Calculated properties

1. Ca2IrH5 [I4mm], keeping the Sr2IrH5 lattice: HSE ⟨d_NN⟩ 1.933 angstrom, mean distance d_avg of the 10 nearest atoms from the Ca site 2.715 angstrom
2. NiPt5Fe2 [I4/mmm], (001) in-plane biaxial strain of -3.6%, no out-of-plane cell relaxation: r²SCAN ⟨d_NN⟩ 2.641 angstrom, minimum first-shell distance around Ni 2.641 angstrom, first-shell Ni bond distance (max.) 2.656 angstrom